| Crystal | Symmetry | Case | Theory | Lowest Γ-point phonon frequency excluding acoustic modes (imaginary reported as negative) [cm⁻¹] |
|---|---|---|---|---|
| TlLi$_{2}$SbO$_{4}$ | I-42m | - | MACE-MPA-0 (machine-learned potential) | 73.19 |
| CuAgCoBr4 | I-4 | -1.5% uniaxial strain along [110] | DFT-PBEsol | 35.06 |
| WRh | Pmma | - | PET-OMAD-S (machine-learned potential) | 42.75 |
| GaRbAsH | P3m1 | - | optPBE-vdW | 74.84 |
| AlMg$_{2}$Zn$_{3}$Y$_{3}$La$_{3}$ | Imm2 | - | MACE-MPA-0 (machine-learned potential) | 44.02 |
| wurtzite CdS | P6$_{3}$mc | -0.75% uniaxial strain parallel to [1-100] | DFT (LDA) | 39.74 |
| In$_{3}$PtBa | I4mm | - | DFT-r2SCAN | 48.56 |
| ZnHgBeTe$_{3}$ | Imm2 | - | DFT-HSE06 | 32.34 |